Computed values

crystal & space group & measured & theory & average electron effective mass [m_e] \\
\hline
WMo$_2$Te$_6$ & P$\bar{6}$m2 & - & r2SCAN+D4 & 0.89 \\
TlI-type SnS & - & SnS (orthorhombic, Pnma): electron mass = 0.45 m_e (density-of-states) & r²SCAN & 0.20 \\
BaPb4Se5 & I4/mmm & - & r2SCAN+rVV10 & 0.27 \\
AgCuS & Cmcm & - & r²SCAN & 0.67 \\
Bi$_2$Cd$_2$S$_3$I$_4$ & P$\bar{3}$m1 & - & r2SCAN+D4 & 0.26 \\
Tl$_2$YSbS$_4$ & P2/c & - & r²SCAN & 0.48 \\
Hg$_2$TeO$_3$ & Pma2 & - & r2SCAN+rVV10 & 0.64 \\
InAsO$_4$ & I$\bar{4}$ & - & r²SCAN & 0.53 \\